DFT results

Formula & Space group & System & Method & Remark & Result & expt. \\
\hline
tetragonal CuFeZr$_{6}$ & #139 & - & r2SCAN+SOC & - & orbital moment μ$_{L}$ of Fe for spins parallel to the c axis 0.028 μB; Fe orbital magnetic moment (spin quantization axis along [1 $\bar{1}$ 0]) 0.028 μB & - \\
SiO2 & P21/c & at 300 K & r²SCAN & - & lattice heat conductivity 4.8 W/m-K; lattice thermal conductivity without isotope scattering 4.8 W/m-K; phonon thermal conductivity for a grain size of 100 nm 4.6 W/m-K; thermal diffusivity of the lattice 2.8 mm²/s; mode-heat-capacity-weighted average anharmonic linewidth as a percentage of frequency 3.1 & SiO2 (amorphous, fused silica): thermal conductivity 1.4 W/(m K) (bulk) \\
monoclinic Pt$_{2}$La$_{5}$ & #15 & - & r²SCAN & - & V$_{zz}$ at the Pt nucleus 25.8 ×10²¹ V/m²; electric field gradient asymmetry η at the platinum nucleus 0.82 & - \\
Ba2PdIr3O12 & R-3m & - & r²SCAN & - & V$_{zz}$ at the Ir nucleus -27.7 ×10²¹ V/m²; electric field gradient asymmetry η at the iridium nucleus 0.61 & - \\
SrPdAu2 & R-3m & 197Au Mössbauer spectrum & r²SCAN & - & nuclear quadrupole splitting of Au -2.76 mm/s; V$_{zz}$ at the Au nucleus -23.9 ×10²¹ V/m²; electric field gradient asymmetry η at the gold nucleus 0.74 & - \\
Ni5Pt & Cm & - & r²SCAN & - & V$_{zz}$ at the Pt nucleus -9.09 ×10²¹ V/m²; electric field gradient asymmetry η at the platinum nucleus 0.20 & - \\
monoclinic Co$_{2}$ZrSc$_{2}$ & #15 & - & r2SCAN+SOC & - & Sc orbital moment for magnetization along [0.20 0 1] -0.004 μB; Co orbital moment for magnetization along [0.20 0 1] 0.029 μB; m$_{orb}$(Co) for M ∥ b 0.026 μB & - \\
bismuth germanate (100)/lithium hexafluorozirconate (10$\bar{1}$0) stack & - & - & r2SCAN+rVV10 with HSE06 band edges & this method missed its lab check & conduction band offset ΔE$_{c}$ (positive if lower in the substrate) -1.69 eV & - \\
half-Heusler TiPtGe & F-43m & - & HSE06+SOC & - & σ/τ at zero doping and T = 900 K 0.0015 ×10¹⁸ per Ω m s & - \\
tetragonal Au$_{4}$Rb$_{6}$F & #128 & - & r²SCAN & - & V$_{zz}$ at the Au nucleus -16.2 ×10²¹ V/m²; electric field gradient asymmetry η at the gold nucleus 0.56; modulus of the gold nuclear quadrupole coupling e²Qq/h 214 MHz; highest nuclear quadrupole resonance frequency of gold 113 MHz & - \\
Ag3OsI2F6 & C2/m & - & r²SCAN & - & V$_{zz}$ at the Os nucleus 3.86 ×10²¹ V/m²; electric field gradient asymmetry η at the osmium nucleus 0.32; modulus of the osmium nuclear quadrupole coupling e²Qq/h 80.2 MHz; highest nuclear quadrupole resonance frequency of osmium 40.8 MHz & - \\
Sr3Au2Ge4 & C2/m & 197Au Mössbauer spectrum & r²SCAN & - & nuclear quadrupole splitting of Au 3.24 mm/s; V$_{zz}$ at the Au nucleus 30.6 ×10²¹ V/m²; electric field gradient asymmetry η at the gold nucleus 0.01 & - \\
Cu8Au2Ge & C2/m & 197Au Mössbauer spectrum & r²SCAN & - & nuclear quadrupole splitting of Au 1.42 mm/s; V$_{zz}$ at the Au nucleus 13.4 ×10²¹ V/m²; electric field gradient asymmetry η at the gold nucleus 0.16 & - \\
trigonal MoWTe$_{2}$Se$_{2}$ & #156 & - & r2SCAN+SOC & - & valence-band spin splitting 460 meV & - \\
tetragonal Ru$_{2}$CoNb & #123 & - & r²SCAN & - & Néel temperature 339 K; mean-field transition temperature T$_{MF}$ 428 K; maximum spin-wave velocity 78 km/s & - \\
tetragonal CrMgRb$_{2}$F$_{6}$ & #139 & - & r2SCAN+U & - & valence band effective density of states N$_{v}$ at 300 K 1.9e+21 cm^-3; ΔE to next VB (same spin) 0.82 eV & - \\